Computed values

PBE+D3(BJ) run on BiSbSeTe2 (R3m), sheet, 2 layers finished: nearest-neighbor distance averaged over all atoms = 2.980 Å, out-of-plane distance between the outermost atoms = 17.20 Å, avg. interlayer spacing = 9.852 Å
DFT-PBE run on cubic SrF2 (Fm-3m), (111) surface, 13.5 Å film finished: nearest-neighbor distance averaged over all atoms = 2.524 Å, extent of the slab's atomic coordinates along the surface normal = 11.79 Å, shortest nearest-neighbor distance = 2.516 Å
PBE+D3(BJ) run on Sn3MgO4 (#107), 2D slab, 2-layer slab finished: nearest-neighbor distance averaged over all atoms = 2.086 Å, out-of-plane distance between the outermost atoms = 6.892 Å, avg. interlayer spacing = 4.588 Å
DFT-PBE run on (010)-oriented AlGaCu2O4 surface (#12), d_slab = 7.4 Å finished: nearest-neighbor distance averaged over all atoms = 1.865 Å, extent of the slab's atomic coordinates along the surface normal = 6.075 Å, shortest nearest-neighbor distance = 1.777 Å